Calculated properties

formula  space group  case  theory  remark  result
rhombohedral TlScK2Br6  R3  -  PBEsol  doubtful  hole mass (harmonic mean over directions) 1.564 m_e
trigonal Sn3NbSe7Te  P3m1  -  r²SCAN+D3(BJ)  -  formation energy -0.30 eV per atom
orthorhombic Sn3Cu2Ag2Pd5  Imm2  +2.4% [001] uniaxial strain  PBEsol  -  density of states within about 0.4 eV of the Fermi level 0.374 states/eV per atom; energy relative to the unstrained cell 1.615 meV/atom; uniaxial stress, positive in tension 1.478 GPa
Ir2B3  P63/mmc  on the lattice of Co2B3  r2SCAN  -  bulk modulus 767 GPa
monoclinic Bi3SbSeTe5  Pm  +1% biaxial (001) strain at constant perpendicular cell length  r²SCAN+D3(BJ)  -  calculated band gap 0.45 eV
trigonal Fe4WTa  P-3m1  -  r2SCAN  -  volume 13.2 Å³ per atom
orthorhombic NbMoS4  Pmmn  -  LDA  -  density of states within about 0.4 eV of the Fermi level 0.528 states/eV per atom
orthorhombic Cu2V  Cmcm  -  PBEsol  -  volume 12.0 Å³ per atom